r²SCAN+rVV10//rev-vdW-DF2 predicts that the dissociation step *SiCl3CH3 → *CH3 + *SiCl3 on the (0001) facet of Ru (remark: the same calculation in rev-vdW-DF2 missed its lab check; further bonds break past the saddle) has an activation barrier from the adsorbed reactant of 0.42 eV and an energy of the transition state relative to the gas-phase reactant of -0.46 eV.
transition-state theory on PBEsol gives a single Ru adatom on Ta(110) covered by one pseudomorphic Ti layer (remark: not checked against measurements; the program warned about an electronic state; the added element's arrangement is assumed) a rate per path of hopping in the easiest direction (25 °C) of 3.6e+06 s⁻¹, a rate per path of hopping in the easiest direction (100 °C) of 4.9e+07 s⁻¹, a rate per path of hopping in the easiest direction (250 °C) of 9.3e+08 s⁻¹ and a rate per path of hopping in the easiest direction (400 °C) of 4.8e+09 s⁻¹.